Simulation summary

Task: estimate the r²SCAN result for W_Si substitutional defect at the coincidence-site interface of tetragonal-phase WSi2(110) and N-terminated TiN(111) (antisite on an Si site, 1.4 Å from the interface, 0.71 nm²/antisite, 4:9 matched surface cells, rotated 0.2°, TiN strained by 1.2%/0.4%) (remark: not checked against measurements; an idealized interface, with no sites tried inside the TiN).
Answer: segregation energy from a substitutional site in bulk WSi2 (negative if bound) -2.66 eV

Task: estimate the r²SCAN result for W substituting for Si at the (114)[1-10] symmetric tilt grain boundary in C11b WSi2 (substituting for Si 0.7 Å from the boundary plane, one antisite atom per 0.82 nm²) (remark: not checked against measurements).
Answer: segregation energy from a substitutional site in bulk WSi2 (negative if bound) -2.56 eV